According to r2SCAN+rVV10, Sb_2 supported on CH<sub>3</sub>-passivated Si(111), every top-layer Si atom capped by a single CH<sub>3</sub> (most stable structure that is 3D or stands on the surface) has a minimum Sb-Sb interatomic distance in the cluster of 2.48 Å, a shortest interatomic distance to H in the surface of 3.32 Å, a cluster net charge from Bader analysis of 0.01 e, a net spin magnetisation of the cluster by Hirshfeld partitioning of 0.0 μ_B and a cluster–support adhesion energy, E<sub>adh</sub> (gas-phase cluster fixed in the adsorbed geometry as reference, positive for binding) of 0.18 eV. At the DFT-PBEsol level, Sb_2/TiN(111)-Ti (clean surface, Ti-terminated) (lowest-energy 2D structure, lying flat) (remark: the slab's magnetism may be an artefact) shows a minimum Sb-Sb interatomic distance in the cluster of 3.35 Å, a shortest interatomic distance to Ti in the surface of 2.78 Å, a cluster net charge from Bader analysis of -1.59 e, a net spin magnetisation of the cluster by Hirshfeld partitioning of 0.0 μ_B and a cluster–support adhesion energy, E<sub>adh</sub> (gas-phase cluster fixed in the adsorbed geometry as reference, positive for binding) of 8.69 eV.